Calculated properties

| Formula | Symmetry | Theory | K_0 [GPa] |
|---|---|---|---|
| ZnAlSbTe | #160 | r²SCAN | 53 |